DFT results

Compound	Symmetry	Case	Method	Result
ThIr2Al3	No. 191	-	r2SCAN meta-GGA	D_calc 10.88 g cm⁻³; energy relative to competing phases 96 meV/atom; cohesive energy 6.05 eV/atom; density of states at the Fermi level 0.72 per eV per atom
Rb2ScInO4	No. 164	-	r2SCAN meta-GGA	E_b (hydrogenic donor) 55.96 meV; a_B* of a hydrogen-like donor 9.3 Å; ε_static (point-charge screening) 13.9
CaMg2F6	P-31m	-	HSE06 hybrid DFT	calculated band gap 9.53 eV
10 µm zinc-blende SiC layer doped at 1×10¹⁶ cm⁻³	-	-	GGA-PBEsol	mixing enthalpy ΔH_mix relative to the binaries 0.0 meV/atom
NaErCl4	P2/c	-	r2SCAN meta-GGA	D_calc 3.42 g cm⁻³; energy relative to competing phases -3 meV/atom
BaSiH2	No. 62	-	r2SCAN+rVV10	D_calc 3.87 g cm⁻³; energy relative to competing phases 22 meV/atom; cohesive energy 3.40 eV/atom; density of states at the Fermi level 0.05 per eV per atom
Ca2AsI	No. 166	hydrogen interstitial	the study of a defect (r2SCAN+rVV10, against HSE06's band edges)	ΔH_f of the defect at E_F = E_VBM + E_g/2 in its most favorable growth limit 1.40 eV; formation energy of H_i⁺ at the VBM 0.31 eV
Ge5O8F4	No. 10	-	HSE06 hybrid DFT	calculated min. direct gap 4.25 eV
HfTiSe	No. 129	-	r2SCAN+rVV10	volume 19.3 Å³ per atom
Pt2Ag4Au3	No. 164	-	r2SCAN+rVV10	net magnetization 0.00 Bohr magnetons per atom
NaReN2	P-6m2	-	r2SCAN meta-GGA	D_calc 9.39 g cm⁻³; cohesive energy 5.03 eV/atom
CsCl-type rhodium aluminide	-	-	GGA-PBE	volume 13.5 Å³ per atom
SrMo2N3	Cmmm	-	r2SCAN+rVV10	enthalpy of formation -0.55 eV/atom
HfO2: monoclinic HfO2 with 1 C and 1 F added, and 3 O removed, in charge state −1, structure b04db1	-	-	r2SCAN meta-GGA	E_rel (start = 0) -0.71 eV
AlGaP2/Si (anion-first stacking, ε_Si = +1.4%)	-	-	GGA-PBEsol	unsigned barrier strain 1.03 %
ordered Cu3Ga0.5Al0.5(001)	No. 25	-	RPBE	E_ads(H) from RPBE -0.02 eV; CH3 adsorption energy using the revised PBE functional of Hammer, Hansen and Nørskov 0.84 eV; E_ads(H) − E_ads(CH3) (RPBE) -0.86 eV